DFT results

* amorphous gallium-zinc oxide (2:1 Ga:Zn), Zn atom (bonded to 4 O; 2.79 Å from the defect) at interstitial H (charge -1; as a hydroxyl; nearest metals Zn at 2.4 Å, Zn at 2.5 Å, Zn at 2.6 Å, Zn at 2.8 Å and Ga at 2.8 Å): DFT-r2SCAN (remark: not checked against measurements; a learned potential made the glass; metals trap two of the electrons, and in HSE06 such forms are almost never as stable as charge +1; includes a lasting rearrangement of the glass; without the cell's charged background, about 0.2 eV higher per unit of positive charge; with the core hole its sign may differ) Zn 1s BE shift (initial state only) vs. mean Zn BE of the defect-free film -0.20 eV, defect-induced initial-state shift in the Zn 1s binding energy of the same atom 0.04 eV
* free-standing HfO2 slab (parent phase: monoclinic P21/c, orientation: (001), cation layers: 6), surface loading of 2 NH3 for every 26 Å² of each face: HSE06 on r2SCAN+rVV10 geometries (remark: this method missed its lab check; sensitive to the arrangement of H; the k-mesh can miss a band edge) average bulk-referenced IP of the two surfaces 5.21 eV